[DFT-PBEsol] Ta3B2 (P4/mbm, No. 127), phosphorus substituting for boron (PB), 1 in 12: substitution energy E_sub = -0.3 eV
[DFT-r2SCAN] Ga4PdLa (Cmcm, No. 63): calculated Eg = 0.0 eV
[HSE03] CrV8 (I4/mmm, No. 139), (100) surface plane, 13.3 Å film: calculated Eg = 0.0 eV
[DFT-PBEsol] γ-Ta2Ba4O9 (P6_3/m, No. 176), calcium substituting for barium (CaBa) (site 3 of 3), 1 in 8: substitution energy E_sub = -0.2 eV
[DFT-PBEsol] PdSr2 (I4/mcm, No. 140), (100) surface plane, 3.7 Å film: work function Φ = 2.5 eV
[DFT-HSE06] Ag4CaP2 (Cmmm, No. 65), neutral missing silver atom (VAg) (12-fold site), 35-atom cell, from the pure elements (remark: doubtful: it includes the strain energy of another functional's geometry): defect formation energy = 0.3 eV
[mBEEF] Ga8AsSb7 (P2, No. 3), neutral missing antimony atom (VSb) (site 1 of 3), 32-atom cell, from the pure elements (remark: doubtful: it includes the strain energy of another functional's geometry): defect formation energy = 3.4 eV
[DFT-r2SCAN] ScNiCu (Cmcm), (100) surface, 7.9 Å film: E_surf = 1.8 J/m2
[PET-MAD-S 1.6 (machine-learned potential)] Ti4GeN2 (Cmcm, No. 63), tin substituting for germanium (SnGe), 1 in 6: substitution energy E_sub = 1.7 eV
[DFT-HSE06] MgIn2Se4 (P-42m): calculated max. energy gap near EF = 2.044 eV, calculated highest occupied to lowest unoccupied eigenvalue gap = 2.044 eV
[WC] HfCuP2 (P4/nmm, No. 129) (remark: without LO-TO splitting): highest Γ-point phonon frequency = 366 1/cm
[HSE03] TiMn2S4 (C2/m, No. 12), (110) surface plane, 9.4 Å film (remark: doubtful: it includes the strain energy of another functional's geometry): E_surf = 0.1 J/m2
[DFT-HSE06] ZnPt2Si2 (C2/m, No. 12): formation energy per atom = -0.6 eV atom⁻¹
[DFT-r2SCAN] AlIrO4 (Cmmm, No. 65), (100) surface plane, 12.4 Å film: work function Φ = 7.4 eV
[HSE06+D3(BJ)] W2S3Te (Cm, No. 8), free-standing 2D crystal, 2 layers: calculated Eg = 1.0 eV
[DFT-HSE06] CuScSe2 (C2/m, No. 12): formation energy per atom = -1.3 eV atom⁻¹
[DFT-PBEsol] AlGa3In2As6 (Pmm2, No. 25), neutral indium antisite on the aluminum site (InAl), 48-atom cell, from the pure elements: defect formation energy = 0.5 eV
[PET-MAD-S 1.6+D3(BJ) (machine-learned potential)] Ag3RbCs2As2 (R-3m, No. 166): mean atomic volume = 32 Å³/atom
[r2SCAN+D3(BJ)] Rb2CaZnF6 (Fm-3m), O substituting for F, 1 in 24 (remark: doubtful: it includes the strain energy of another functional's geometry): substitution energy E_sub = 4.5 eV
[DFT-PBEsol] Ga4Fe4Y3 (I-43m, No. 217): mean atomic volume = 17 Å³/atom
[DFT-HSE06] ZnAg2Sr (R3m, No. 160), neutral silver interstitial (Ag_i), 32-atom cell, from the pure elements (remark: doubtful: it includes the strain energy of another functional's geometry): defect formation energy = 0.2 eV
[SevenNet-0 (machine-learned potential)] Ga3Co3Ge (R-3m, No. 166), neutral cobalt antisite on the gallium site (CoGa), 28-atom cell, from the pure elements: defect formation energy = 0.6 eV
[BEEF-vdW] Al5Co6Ge (Cmmm, No. 65): DOS near EF (about ±0.4 eV) = 0.499 states/eV per atom, spin polarization near EF = 29.38 %, highest spin magnetic moment among all atomic sites = 0.333 μB
[DFT-HSE06] rhombohedral Bi2Se3, Ir substituting for Bi, 1 in 14: calculated max. energy gap near EF = 0.803 eV, calculated highest occupied to lowest unoccupied eigenvalue gap = 0.803 eV; vs experiment: undoped Bi2Se3 (tetradymite, R-3m): band gap 0.27 eV (298 K)
[DFT-PBEsol] VCaGe3 (P6_3/mmc, No. 194), (11-20) surface plane, 6.1 Å film: work function Φ = 4.6 eV
[DFT-r2SCAN] W5V4 (C2/m, No. 12), (001) surface plane, 19.5 Å film: work function Φ = 3.5 eV
[DFT-HSE06] BiAlSr2O6 (I4/m, No. 87): calculated Eg = 2.5 eV
[DFT-HSE06] BiInMg14 (P-6m2, No. 187), silver substituting for magnesium (AgMg) (next to 1 Bi, 1 In and 10 Mg), 1 in 42: substitution energy E_sub = -0.3 eV
[MACE-MPA-0 (machine-learned potential)] CoYSb2 (P4/nmm, No. 129) (remark: without LO-TO splitting): highest Γ-point phonon frequency = 209 1/cm
[DFT-PBEsol] Al4RuTaTi2 (Pmm2, No. 25), neutral titanium antisite on the tantalum site (TiTa), 32-atom cell: DOS near EF (about ±0.4 eV) = 0.697 states/eV per atom
[SevenNet-l3i5 (machine-learned potential)] AgPd2Sr2 (P4/mbm, No. 127): bulk modulus B0 = 49 GPa
[DFT-r2SCAN] Ta2CN (Cmc2_1, No. 36), (110) surface plane, 4.1 Å film: E_surf = 2.8 J/m2